Calculated properties

| formula | system | functional | remark | result |
|---|---|---|---|---|
| isolated system of one neutral copper atom and one neutral tantalum atom | lowest electronic state found, head-on collision, by centre-of-mass energy | scalar-relativistic r²SCAN | not checked against measurements; lacks spin-orbit coupling, which matters here | r_min at 1 eV 1.803 angstrom; r_min at 3 eV 1.706 angstrom; r_min at 10 eV 1.526 angstrom; r_min at 30 eV 1.314 angstrom; r_min at 100 eV 1.071 angstrom |
| isolated system of one neutral manganese atom and one neutral tungsten atom | lowest electronic state found, head-on collision, by centre-of-mass energy | scalar-relativistic MP2 | not checked against measurements | r_min at 300 eV 0.835 angstrom; r_min at 1000 eV 0.633 angstrom; r_min at 3000 eV 0.4583 angstrom |